DFT results

Compound  System  Theory  Remark  Energy change from the stoichiometric interface relative to O₂ and H₂ at 0 K, uncorrected [eV per OH added]
a shorted capacitor of polar (Pca21) Hf0.5Zr0.5O2 (001) between Ti-ended TiN(111) electrodes  8 cation planes thick, ordered alloy, rock-salt TiN strained to fit the film, abrupt single-domain model, polarization counted from cubic fluorite, with 1/2 O added and 1/2 H added for each outermost cation at its top interface, polarized away from the top interface  LDA on r2SCAN+rVV10 geometries  not checked against measurements; the film became distorted at an interface; the reference film became distorted at an interface; includes any change in the interface's reconstruction  -6.22
a shorted capacitor of polar (Pca21) Hf0.5Zr0.5O2 (001) between Si-ended CoSi2(001) electrodes  8 cation planes thick, ordered alloy, fluorite-type CoSi2 strained to fit the film, abrupt single-domain model, polarization counted from cubic fluorite, with 1/2 O added and 1/2 H added for each outermost cation at its top interface, polarized toward the top interface  r2SCAN+rVV10  not checked against measurements; the electrode is strained by up to 5.1%; an electrode reconstructed; includes any change in the interface's reconstruction  -4.09
short-circuited Rh/o-Hf₀.₅Zr₀.₅O₂/Rh heterostructure (polar Pca2_1 phase, all layers (111)-oriented)  6 cation planes thick, ordered alloy, fcc Rh strained to fit the film, abrupt single-domain model, polarization counted from cubic fluorite, with 1/2 O added and 1/2 H added for each outermost cation at its top interface, polarized toward the top interface  LDA on r2SCAN+rVV10 geometries  not checked against measurements; includes any change in the interface's reconstruction  -3.30
MFM capacitor at V = 0 (film: Pca21 HfO₂ (001), both electrodes: W (110))  8 cation planes thick, bcc W strained to fit the film, abrupt single-domain model, polarization counted from cubic fluorite, with 1/2 O added and 1/2 H added for each outermost cation at its top interface, polarized away from the top interface  r2SCAN+rVV10  not checked against measurements; includes any change in the interface's reconstruction  -4.72